Computed values

At the PET-OMat-S (machine-learned potential) level, Ga$_{\mathrm{Al}}$ (next to 3 Al and 3 Mg) in BaMg$_{2}$Al$_{2}$ in No. 8 (1 of 12 replaced) shows a ΔE$_{sub}$ of -0.4 eV.

According to LDA, Hf substituting for Y (site 1 of 2) in Y2Ni2SiTe in R3m (1 in 8) has a ΔE$_{sub}$ of 0.5 eV.

According to r²SCAN, Li$_{\mathrm{Hg}}$ in HgZnSTe in No. 160 (1 of 7 replaced) (remark: doubtful) has a ΔE$_{sub}$ of -1.4 eV.

According to MACE-MPA-0 (machine-learned potential), Bi substituting for As in tetragonal Mn2As in P4/nmm (1 in 8) has a ΔE$_{sub}$ of 2.1 eV.

At the LDA level, Hg$_{\mathrm{Al}}$ (3-fold site) in Al$_{2}$NP in No. 156 (1 of 18 replaced) shows a ΔE$_{sub}$ of 1.9 eV.

At the PBEsol level, P$_{\mathrm{Si}}$ (site 10 of 11) in GeSi$_{15}$ in No. 38 (1 of 30 replaced) shows a ΔE$_{sub}$ of 0.1 eV.

According to PBEsol, Co$_{\mathrm{V}}$ in C15 ZrV$_{2}$ (1 of 16 replaced) has a ΔE$_{sub}$ of -1.5 eV.

According to PBE+D3(BJ), Te substituting for As in Al3P2As in P3m1 (1 in 4) (remark: doubtful: it includes the strain energy of another functional's geometry) has a ΔE$_{sub}$ of 1.2 eV.

According to PBEsol, Sn$_{\mathrm{Sb}}$ (site 2 of 6) in In$_{2}$GaSb$_{3}$ in No. 6 (1 of 12 replaced) (remark: doubtful) has a ΔE$_{sub}$ of 0.6 eV.

According to MACE-MPA-0 (machine-learned potential), Ga$_{\mathrm{Al}}$ in AlN in No. 225 (1 of 27 replaced) has a ΔE$_{sub}$ of 3.0 eV.

At the PBEsol level, Nb$_{\mathrm{Ti}}$ in TiTaSi$_{2}$ in No. 71 (1 of 8 replaced) shows a ΔE$_{sub}$ of 0.6 eV.

At the MACE-MPA-0 (machine-learned potential) level, P substituting for Si in Ge3Si in R3m (1 in 7) shows a ΔE$_{sub}$ of 0.0 eV.